DFT results

Within DFT (PBEsol), Ni2La2Ca [Cmmm, #65] is found to have a volume of 25.4 Å³/atom.

The (100) surface plane of AlCuPd2 [I4/mmm, #139] (6.0 Å film) was studied in r2SCAN meta-GGA, where its specific surface energy equals 1.67 J/m2.

Within vdW-DF3-opt2, Mo5W4Zr [P4/mmm, #123] is found to have a computed band-gap energy of 0.00 eV.

Within v2-sregTM, D03 trimanganese silicide (remark: doubtful: the cells may be in different spin or electronic states, so their differences needn't come from the stated change) is found to have an electronic DOS in a window of about ±0.4 eV centered on the Fermi energy of 0.717 states/eV per atom, a spin polarization near the Fermi level of -27.34 % and a highest spin moment of any atom of 1.467 Bohr magnetons. Measurements on it find an ordered moment of 0.19 μB (DO3, for Mn, A,C site).

Zn4MgSe4Te [Imm2, #44] was studied in PET-OMat-S (machine-learned potential), where its bulk elastic modulus equals 50 GPa.

The (001) surface of Zr2O [P42/mnm] (4.9 Å film) was studied in SevenNet-0 (machine-learned potential), where its specific surface energy equals 1.50 J/m2.

Within mBEEF, a Te dopant on a Se site in CsHSe [R3m, #160] (1 in 16) (remark: doubtful: it includes the strain energy of another functional's geometry) is found to have a substitutional energy of 0.48 eV.

A Hg dopant on a Zn site in ZnCaBaS3 [Cmcm, #63] (1 in 6) was studied in WC (remark: doubtful: it includes the strain energy of another functional's geometry), where its substitutional energy equals 1.30 eV.

The (110) surface plane of Pd2Sr3Ge4 [C2/m, #12] (7.8 Å film) was studied in HSE06 hybrid DFT, where its WF equals 3.35 eV.

The (11-20) surface of Fe2CoNi3 [P-3m1] (3.7 Å film) was studied in PBEsol+SOC, where its specific surface energy equals 2.64 J/m2.

Within PET-OMat-S (machine-learned potential), Sn2Au3 [Fdd2, #43] is found to have a bulk elastic modulus of 81 GPa.

The (10-10) surface plane of PtRh2Mn3 [P-3m1, #164] (11.1 Å film) was studied in DFT (PBEsol), where its WF equals 4.41 eV.

Within DFT (PBEsol), a neutral vacant Zr site in TiZr2GeO8 [C222, #21] (48-atom cell) is found to have a cell spin magnetic moment of 4 Bohr magnetons and a highest spin moment of any atom of 0.548 Bohr magnetons.

Within HISS, the (110) surface plane of Mo2TaTi [P4mm, #99] (11.1 Å film) is found to have an electronic DOS in a window of about ±0.2 eV centered on the Fermi energy of 0.644 states/eV per atom.

Within r2SCAN meta-GGA, a Zn dopant on a Pt site in Ga3PtSr [I4mm, #107] (1 in 5) is found to have a unit-cell edge length a of 4.367 Å, a lattice constant c of 10.71 Å, a ⟨d⟩ from the doped site to its 5 NNs of 2.568 Å and a change in average atomic volume of -0.045 %.

Within r2SCAN meta-GGA, the (010) surface plane of Pb4SSeTe2 [C2/m, #12] (11.0 Å film) is found to have a specific surface energy of 0.43 J/m2.

Neutral Se on the Sn site (next to 5 S and 1 Se) in Sn2W2S7Se [Cm, #8] (36-atom cell) was studied in HSE03, where its electronic DOS in a window of about ±0.4 eV centered on the Fermi energy equals 0.217 states/eV per atom.

Within DFT (PBEsol), a La dopant on a Ca site (next to 1 Ca, 12 Pt and 3 Sr) in Pt8Ca3Sr [Cm, #8] (1 in 9) is found to have an electronic DOS in a window of about ±0.4 eV centered on the Fermi energy of 0.582 states/eV per atom.

The (110) surface of ScZrRuFe [F-43m] (11.1 Å film) was studied in DFT (PBEsol), where its net magnetization equals 0.21 μ_B/atom.

Cu3SbS4 [Pmn21, #31] was studied in HISS, where its electronic DOS in a window of about ±0.4 eV centered on the Fermi energy equals 0.005 states/eV per atom.

Within HSE12, the (10-11) surface plane of lanthanum yttriate (LaYO3) [P6/mmm, #191] (8.1 Å film) is found to have an EA of 0.96 eV.

YAlO3 [Pmc21] was studied in r2SCAN meta-GGA (remark: doubtful), where its hole eff. mass (directional harmonic avg.) equals 1.494 m_e.

The (11-20) surface plane of AlW2NbN4 [P3m1, #156] (7.5 Å film) was studied in r2SCAN meta-GGA, where its electronic DOS in a window of about ±0.2 eV centered on the Fermi energy equals 0.183 states/eV per atom.

Within BLYP, the (100) surface of LaFeIrSi2 [I-4m2] (12.2 Å film) (remark: doubtful) is found to have an electronic DOS in a window of about ±0.2 eV centered on the Fermi energy of 0.680 states/eV per atom, a spin polarization near the Fermi level of -19.63 % and a highest spin moment of any atom of 2.079 Bohr magnetons.

The (100) surface plane of Bi2KRbO4 [C2, #5] (6.5 Å film) was studied in r2SCAN meta-GGA, where its EA equals 2.19 eV.

Within rVV10, a Ni dopant on an In site (site 2 of 2) in ε-indium(II) selenide (1 in 16) is found to have a cell spin magnetic moment of 1 Bohr magnetons and a highest spin moment of any atom of 0.704 Bohr magnetons.

Within DFT-LDA, In4AuBa2Ge3 [P-4m2, #115] is found to have an electronic DOS in a window of about ±0.4 eV centered on the Fermi energy of 0.408 states/eV per atom.

Within DFT-LDA, the (11-20) surface of Ge5SSe3Te [R3m] (5.9 Å film) is found to have a computed direct band gap of 0.921 eV.

A Mn dopant on a Cr site in MoCrY2CSi2 [Cm, #8] (1 in 4) was studied in r2SCAN meta-GGA, where its unit-cell edge length a equals 10.87 Å, its lattice parameter b equals 3.798 Å, its lattice constant c equals 7.069 Å, its average distance from the dopant site to its nearest neighbor equals 1.903 Å and its change in average atomic volume equals 0.986 %.

Within r²SCAN+D3(BJ)-ATM, a neutral vacant P site (next to 1 Al and 3 Ga) in AlGa5N4P2 [R3, #146] (24-atom cell) is found to have a computed largest gap near EF of 1.043 eV and a computed energy gap between occupied and unoccupied states of 0.000 eV.

A neutral Mg vacancy (next to 12 Mg) in Mg7Sc [I4/mmm] (72-atom cell) was studied in r2SCAN meta-GGA, where its electronic DOS in a window of about ±0.4 eV centered on the Fermi energy equals 0.524 states/eV per atom.

Within DFT (PBEsol), BaSr3PBr5 [Imm2] (remark: doubtful: the cell and its end members may not have kept one structure) is found to have an excess enthalpy over a mechanical mixture of C2/m Sr4PBr5 and C2/m Ba4PBr5 of -2.718 meV atom⁻¹.